DFT results

Ga3AlO6 [Cm] (+3% uniaxial strain along [001], other dimensions held) was studied in PBE, where its electron effective mass m* equals 0.26 m0. Within r2SCAN, YInN2 [P4/nmm] is found to have an electron effective mass m* of 0.32 m0. CdMnSeTe [R3m] (spins ferromagnetic) was studied in r2SCAN, where its electron effective mass m* equals 0.10 m0. Li6MgCl8 [Fm-3m] was studied in LDA, where its electron effective mass m* equals 0.41 m0. Within PBEsol, Sn2ZrTiO6 [Pmm2] (remark: doubtful) is found to have an electron effective mass m* of 0.32 m0. Within MS2, ceria (CeO2) [Fm-3m] (-2% biaxial strain in the (111) plane) (remark: doubtful) is found to have an electron effective mass m* of 3.41 m0. FeAsS [P21/c] (+2% biaxial strain in the (100) plane, other dimensions held) was studied in PBE (remark: doubtful), where its electron effective mass m* equals 2.99 m0. Within GLLB-SC, a sheet of GeTe is found to have an electron effective mass m* of 0.09 m0. Within PBEsol, willemite-II Si3N4 (+3.38% shear strain between [001] and [110]) is found to have an electron effective mass m* of 0.80 m0. In the lab, Si3N4 (amorphous) shows an electron mass of 0.5 m_e (film, approximate value). Within LDA, YSc3AlInN6 [Pmm2] (+1.6% uniaxial strain along [100]) is found to have an electron effective mass m* of 0.35 m0. Within PBEsol, Cs2PbO3 [Cmc2_1] (at 1 GPa) is found to have an electron effective mass m* of 0.45 m0. BaSrHfZrO6 [P4/nmm] (+3% shear strain between [001] and [110]) was studied in PBEsol, where its electron effective mass m* equals 0.48 m0.